Formula  Space group  System  Theory  Remark  Result  observed
ThCr2Si2-type ScCo₂Si₂  -  (100) face, 5.6-Å-thick slab  DFT-PBEsol  -  average nearest-neighbor distance ⟨dNN⟩ 2.328 Å; geometric slab thickness excluding atomic radii 3.933 Å; shortest interatomic distance d_min 2.176 Å  -
KYS₂  R3̄m  (112̄0) face, 8.1-Å-thick slab  DFT-r2SCAN  -  average nearest-neighbor distance ⟨dNN⟩ 2.761 Å; geometric slab thickness excluding atomic radii 6.413 Å; shortest interatomic distance d_min 2.587 Å  -
InGa2Al3N6  Cm  neutral N vacancy (site 3 of 6), 24-atom cell, from the pure elements  DFT-PBE  -  E_form 4.04 eV  -
ScInAlN3  P3m1  (11-20) surface, 4.7 Å film  DFT-PBEsol  -  average nearest-neighbor distance ⟨dNN⟩ 2.085 Å; geometric slab thickness excluding atomic radii 3.429 Å; shortest interatomic distance d_min 1.946 Å  -
ordered W₀.₅Mo₀.₅Si₂  Cmme  (110) face, 7.9-Å-thick slab  PW91  -  density of states N(E) averaged over approximately EF ± 0.2 eV 0.455 states/eV per atom  -
ZnSiS3  Cc  (010) surface, 22.2 Å film  DFT-PBE  -  ionization potential (IP) 5.98 eV  -
RuRh  P4/mmm  -  LDA (VWN)  -  density of states N(E) averaged over approximately EF ± 0.4 eV 1.079 states/eV per atom  -
TiSnO4  I-4m2  (100) surface, 7.6 Å film  rigid-ion Morse (force field)  -  surface energy per unit area 1.67 J m-2  -
Pb2ZrTiO6  Pmm2  neutral Zr-on-Pb antisite, 30-atom cell  DFT-PBE  -  average outward relaxation of the first-neighbor shell around the defect -0.080 Å; largest host-atom relaxation distance 1.056 Å  -
Cu3Au-type TaIr₃  -  (111) face, 4.5-Å-thick slab  DFT-r2SCAN  -  calculated band-gap energy 0.00 eV  -
HfNbSe4  P2/m  -  LDA (VWN)  -  density of states N(E) averaged over approximately EF ± 0.2 eV 0.434 states/eV per atom  -
rock-salt TaC  Fm-3m  (001) surface, 8.9 Å film  DFT (LDA)  doubtful: it includes the strain energy of another functional's geometry  surface energy per unit area 2.01 J m-2  TaC (phase not stated): mean surface energy = 1.29 J/m² (1373 K)
PtPdGeSi  P2₁/m  -  PET-MAD-S 1.6 (machine-learned potential)  -  lowest q = 0 optical phonon frequency ν_opt (minus sign if imaginary) 62.22 cm^-1  -
Al2PAs  Pmn21  neutral Al vacancy (next to 3 As and 1 P), 32-atom cell  DFT-r2SCAN  doubtful: the moment doesn't fit the electron count, so bands are partly filled on this k-mesh  net spin magnetization integrated over the cell 2.778 μB; highest spin magnetic moment among all atomic sites 0.278 μB  -
MnPBr  Pca21  (100) surface, 11.7 Å film  DFT-PBE  not the ground state  electron affinity χ 5.94 eV  -
ordered Ga₀.₅Al₀.₅P₀.₅As₀.₅  P3m1  -  HSE06@PBE  -  calculated maximum gap around the Fermi energy 1.847 eV; calculated electronic gap between occupied and empty levels 1.847 eV  -
ordered GeS₀.₅Te₀.₅  Cm  (010) face, 11.9-Å-thick slab  DFT-PBEsol  -  average nearest-neighbor distance ⟨dNN⟩ 2.540 Å; geometric slab thickness excluding atomic radii 10.34 Å; shortest interatomic distance d_min 2.410 Å  -
As2Se3  -  neutral As-on-Se antisite (site 1 of 2) in a sheet, 30-atom cell  HSE06@PBE  -  electron affinity χ 4.52 eV  -
ordered WGe₀.₅Si₁.₅  Cmmm  neutral vacant Si site (next to 2 Ge, 3 Si and 5 W), pure-element reservoirs, 24-atom supercell  r2SCAN+D3(BJ)+SOC  doubtful: it includes the strain energy of another functional's geometry  E_form 2.45 eV  -
Fe₂CoPd  P4/mmm  -  EAM (force field)  -  volume 12.4 Å3/atom  -
ordered In₀.₂₅Al₀.₂₅Ga₀.₅P₀.₂₅As₀.₇₅  Pm  -  HSE06@PBE  -  calculated band-gap energy 1.49 eV  -
Ta₂VSi₆  C222  (001) face, 13.0-Å-thick slab  DFT-PBEsol  -  WF 4.05 eV  -
Tl₃AlGa₂Se₅Te  Cm  -  SevenNet-0+D3(BJ) (machine-learned potential)  -  enthalpy of formation -0.38 eV/atom  -
YPtBi  F-43m  neutral B interstitial, 24-atom cell, from the pure elements  DFT-r2SCAN  -  E_form 3.90 eV  -
GeSb₂S₄  R3m  substitutional Sn impurity at the Sb site (site 1 of 2), 1-in-8 replacement  DFT (LDA)  -  substitution energy E_sub -0.51 eV  -
bct In  -  (001) face, 20.2-Å-thick slab  r2SCAN+D3(BJ)  doubtful: it includes the strain energy of another functional's geometry  surface energy per unit area 0.55 J m-2  In (I4/mmm): mean surface energy = 0.674 J/m² (high temperature, near melting point)
ordered Ta₀.₅Nb₀.₅MoIr₂Si₂  Pm  -  DFT-PBE  doubtful: it includes the strain energy of another functional's geometry  alloy formation enthalpy from the Pmc21 parent compounds TaMoIr₂Si₂ and NbMoIr₂Si₂ -0.397 meV atom⁻¹  -
Sb₂Se₂Te  R3̄m  -  PBE+D3(BJ)  -  a 4.109 Å; lattice parameter c 28.57 Å; mass density 6.308 g/cm³; average nearest-neighbor distance ⟨dNN⟩ 2.880 Å; average spacing between adjacent layers 9.523 Å  a = 4.115 Å (tetradymite type)
CoNiGe₂  Pmn2₁  -  DFT-PBEsol  -  a 3.336 Å; unit-cell edge length b 5.274 Å; lattice parameter c 5.861 Å; mass density 8.467 g/cm³; average nearest-neighbor distance ⟨dNN⟩ 2.312 Å; shortest interatomic distance d_min 2.301 Å  -
In₄Te₃  R3̄m  neutral antisite In on the Te sublattice (site 2 of 2), cell size N_atoms = 28  DFT-PBEsol  -  density of states N(E) averaged over approximately EF ± 0.4 eV 0.406 states/eV per atom  -
HfSiO4  I41/amd  -  HSE06@PBE  -  calculated smallest direct gap 7.651 eV  -
beta-Lu₂Si₂O₇  -  -  DFT-PBE  -  enthalpy of formation -3.21 eV/atom  -